clean Si(001)-2×1, strained by −3.0% in its plane, reaction SiH4(g) → SiH3* + H* (dissociative adsorption) at the two atoms of one dimer (bare Si and bare Si), 2.22 nm² cell by r²SCAN+rVV10 (remark: not checked against measurements) → pre-reaction adsorption energy, negative when bound -0.42 eV, reaction energy ΔE, separated reactants → product -2.21 eV
amorphous SiO2 with 1.4 free OH per nm², ligand transfer O* + SO2Cl2 → O-SO2Cl* + Cl*, which hands Cl to a top Si atom (originally bonded to 4 O), 1.45 nm² cell by HSE06-D3(BJ)//r²SCAN+rVV10 (remark: not checked against measurements; one patch of a glass that a learned potential made; the site is in a strained three-membered ring; the surface is metastable, as it has a lower form) → binding energy of the reactant on the surface before reaction (negative if bound) -0.71 eV, ΔE$_{rxn}$ (separated reactants → product) -1.67 eV, ΔE (separated reactants → product, best site) -1.83 eV
4H-SiC(000-1) slab with the remaining surface sites capped by H atoms, reaction H(g) + SiH3* → SiH2* + H2(g) (abstraction by a radical) at a surface C atom, a neighbouring C bears H, 0.98 nm² cell by r²SCAN+rVV10 (remark: not checked against measurements) → reactant E$_{ad}$ (negative for exothermic adsorption) -0.10 eV, energy of reaction ΔE$_{r}$ (reactants and products both separated) -0.72 eV, E(adsorbed products before desorption) − E(separated reactants) -0.77 eV, ΔE for desorption of the volatile product 0.05 eV
clean Ge(111)-(2×2) adatom reconstruction, reaction AsH3(g) → AsH2* + H* (dissociative adsorption; AsH2 goes to the Ge adatom and H to the Ge rest atom) at an adatom and the nearest rest atom (bare Ge and bare Ge), 1.66 nm² cell by RPBE//r²SCAN+rVV10 (remark: not checked against measurements) → pre-reaction adsorption energy, negative when bound 0.13 eV, reaction energy ΔE, separated reactants → product -0.62 eV
Si$_{0.5}$Ge$_{0.5}$(100)-(2×1) with its dimer atoms each bearing one F, etch step (*Si)2GeF2 + HF(g) → (*Si)GeF3 + *SiH (HF breaking the Ge-Si back bond; once the site has reacted with 1 F2), at a site where one Ge atom starts bonded to F at 1.72, F at 1.77, Si at 2.39, Si at 2.40 Å, 1.22 nm² cell by r²SCAN+rVV10 (remark: not checked against measurements; one random arrangement of the alloy) → binding energy of the reactant on the surface before reaction (negative if bound) -0.55 eV, ΔE$_{rxn}$ (separated reactants → product) -0.32 eV